Simulation summary

amorphous HfO$_2$ with a surface OH density of 6.7 nm⁻², surface Hf atom (bonded to 6 O, and to N of the adsorbate; 3.2 Å below the adsorbate-free surface's top heavy atom) beside intact adsorbed SiH3(NMe2), adsorbed at a surface density of 0.84 × 10¹⁴ per cm²; PBEsol ΔSCF on r2SCAN+rVV10 geometries (remark: its lab check passed, but had no case like this; one small patch, and a learned potential made the glass; its calibration, in a metal, may not carry over; less sure for a transition metal in a compound); binding energy E$_b$ of the hafnium 4f7/2 level with respect to the vacuum level of the surface without adsorbates (calibrated to one measured line) 20.40 eV